crystal	space group	system	method	remark	VBM depth below vacuum [eV]
NbCuK2Se4	Fddd	(010) surface, 10.0-Å-thick slab	HISS	-	5.52
MoWSSe3	-	sheet	HSE06+SOC	doubtful	5.80
ZnBeGe2As4	I-4	(100) surface, 8.3-Å-thick slab	GGA-PBEsol	-	4.90
Cd2HgSeTe2	Cm	(010) surface, 6.8 Å film	HSE06	-	5.71
NaBTiO4	I-4	(100) surface, 4.9 Å film	HSE06	-	6.66
InAgSeTe	Cc	(010) surface, 8.8-Å-thick slab	HSE06	-	5.89
Ga5P3As2	Cm	(010) surface, 3.9-Å-thick slab	r²SCAN	-	5.68
GeO2 (germania)	Cc	(010) surface, 8.9-Å-thick slab	HSE06	doubtful: the cells may differ in a second way, such as a distortion that only some of them made, so their differences needn't come from the stated change	9.52
TaMgN2	I41/amd	(101) surface, 3.8-Å-thick slab	r2SCAN+SOC	-	3.17
GaRbSbH	P3m1	(11-20) surface, 4.4-Å-thick slab	N12	-	3.50
InZnAgTe3	Cm	(010) surface, 6.7-Å-thick slab	HSE06	-	5.59
BiInSe2	R-3m	(10-10) surface, 6.1-Å-thick slab	HISS+SOC	-	5.00
Na2RbSbO4	I-42m	(100) surface, 11.9-Å-thick slab	HSE12s	-	7.64
Cs3F2Cl	P-3m1	(11-20) surface, 11.0-Å-thick slab	r2SCAN+D4	-	5.36
Y2CI2	R-3m	sheet, 2L	vdW-DF2	-	5.37
Ga5N2As2Sb	R3m	(11-20) surface, 5.6-Å-thick slab	GGA-PBEsol	-	4.94